DFT results

[LAK on r2SCAN geometries] glassy InGaZnO4, Zn atom (bonded to 4 O; 3.53 Å from the defect) at an O vacancy holding one H (charge +1; as H on metal; the missing O was bonded to 1 In, 2 Ga and 1 Zn; nearest metals Zn at 2.0 Å, Ga at 2.2 Å, In at 2.3 Å, Zn at 3.3 Å and Ga at 3.4 Å) (remark: such values missed their lab check; a learned potential made the glass; includes a lasting rearrangement of the glass): quadrupole coupling C_Q of ⁶⁷Zn = 25.0 MHz